First-principles data

crystal; space group; system; functional; result
4H-SiC; -; S–Be defect pair (S_{C}–Be_{Si}); HSE; "total magnetization for charge state q = +1 1 μB; total magnetization for charge state q = 0 0 μB"
zincblende GaAs; #216; H–Si defect pair (H_{i}–Si_{As}); HSE; total magnetization for charge state q = 0 0 μB